A Zn atom (bonded to 4 O; 2.87 Å from the defect) at an O vacancy holding two H (charge 0; as two H on metals; the missing O was bonded to 2 In and 1 Zn; nearest metals In at 2.0 Å, In at 2.1 Å, Zn at 2.2 Å, Ga at 2.9 Å and Zn at 3.3 Å) in amorphous InGaZnO₄ quenched at 3 K/ps was studied in DFT-r2SCAN (remark: not checked against measurements; a learned potential made the glass; with the core hole its sign may differ), where its initial-state Zn 1s binding energy relative to the average for zinc in the defect-free film equals 0.56 eV and its initial-state zinc 1s core-electron binding energy minus that of the same atom without the defect equals 0.20 eV.